DFT results

When As1 K2 S3 Tl1 (P213, #198) is calculated with r2SCAN+rVV10, the ρ_calc is 3.78 g cm⁻³ and the atomization energy per atom is 3.24 eV per atom.
When Bi1 O6 Sb1 Sr2 (R-3, #148) is calculated with DFT-r2SCAN, the hole effective mass in the heaviest direction is 1.20 m_e, the energy separation between the highest and second-highest valence bands at the VBM k-point is 1.22 eV, the minimum CB to CB+1 separation ΔE_min around the CBM is 1.56 eV and the minimum energy spacing between the highest and second-highest valence bands near the band edge is 1.16 eV.
When alpha-copper gallium oxide is calculated with an independent-particle absorption spectrum (r2SCAN+rVV10, shifted to HSE06's gap), the high-frequency dielectric constant ε∞ in the independent-particle approximation is 4.59, the variation of the optical absorption onset with polarisation is 0.05 eV and the computed absorption onset offset E_onset − Eg is 1.93 eV.
We ran DFT-r2SCAN on Th6PtAu2 (P-62m) and found that its volume is 27.5 A^3/atom.
We ran r2SCAN+rVV10 on Cl6 Co1 K2 Li1 (P-3m1, #164) and found that its ρ_calc is 2.60 g cm⁻³, its energy above the convex hull of competing phases is -2 meV/atom and its atomization energy per atom is 3.37 eV per atom.
We ran DFT-r2SCAN on Be1 Mg2 N6 Si3 (P21, #4) and found that its formation enthalpy is -1.34 eV per atom.
We ran DFT-HSE06 on NaBi(CO3)2 (C2/c) and found that its net magnetization is 0.00 μ_B/atom.
When In1 Na2 Pt1 (F-43m, #216) is calculated with DFT-r2SCAN, the net magnetization is 0.00 μ_B/atom.
We ran DFT-r2SCAN on In4 K1 (I4/mmm, #139) and found that its bulk resistivity at room temperature is 19.8 micro-ohm cm.
We ran DFT-HSE06 on C4 N4 Na2 Pd1 (I41/a, #88) and found that its volume is 17.5 A^3/atom.
When β-indium(I) chloride is calculated with r2SCAN+rVV10, the formation enthalpy is -0.94 eV per atom. When InCl (P213) is measured, the formation enthalpy is -186.2 kJ/mol, or -0.9649 eV/atom (298.15 K).
When As1 Te2 Tl1 (R-3m, #166) is calculated with r2SCAN+rVV10, the ρ_calc is 7.33 g cm⁻³ and the atomization energy per atom is 2.73 eV per atom.
When Na1 P2 Rh2 (I4/mmm, #139) is calculated with DFT-r2SCAN, the formation enthalpy is -0.75 eV per atom.
When Cl1 O1 Tl3 (P63/mmc, #194) is calculated with DFT-HSE06, the net magnetization is 0.00 μ_B/atom.
We ran r2SCAN+rVV10 on ferruccite (sodium tetrafluoroborate) and found that its formation enthalpy is -3.21 eV per atom. When NaBF4 (Cmcm) is measured, the formation enthalpy is -1844.7 kJ/mol (298 K).
When Bi2 Cl1 Cs1 F6 (Imm2, #44) is calculated with DFT-r2SCAN, the electronic contribution to the dielectric constant from r2SCAN is 3.06.